Calculated properties

According to DD-PBE0 on HSE06 geometries, the Si(Al)–V(Al) center in sapphire (aluminium oxide) (charge +1, spin 3/2, about C3 symmetry, nucleus: Al with 6 O at 1.82 to 2.00 Å, 1.93 Å from the atom with the most spin, mean of 3 alike) (remark: the ground state is unsure; the isotropic part lacks core polarization) has a ²⁷Al Fermi contact coupling A_iso of -8.45 MHz and a ²⁷Al anisotropic hyperfine constant b (A∥ = a + 2b) of 0.48 MHz.